When the band of the rock of CH3 bonded to N (mixed with the skeletal bend at N bonded to two C and two La; the 4th highest in wavenumber of 4 such; one mode per cell) at the reacting site after the step SiMe3(NMe2) → SiMe3* + NMe2* on bare La2O3(0001) in its hexagonal phase (1.2 nm² cell) is calculated with GGA-PBEsol (remark: not checked against measurements; the product may have lower forms; rough, from few k-points), the I_IR per cell (in-plane, x + y) is 1.3 km/mol.